## MnCl2(H2O)4(aq) + Cl⁻ = MnCl3(H2O)2⁻ + 2 H2O
ωB97M-V/SMD//B3LYP-D4 with no outer waters results
remark: this method missed its lab check; the method's mean absolute error on like measurements is 8.1 log units
log10 of the complex formation constant at 25 °C: 6.4
standard Gibbs free energy of reaction at 25 °C: -36.7 kJ/mol

## Si(111), with one H on each top Si atom, after replacing 5.2 H per nm² by I, removal of one surface atom as SiI(g), 1.15 nm² cell
HSE06//r2SCAN+rVV10 results
remark: not checked against measurements; an upper bound
E_rem, lowest value among the sites found, any ligands sourced from the surface: 5.89 eV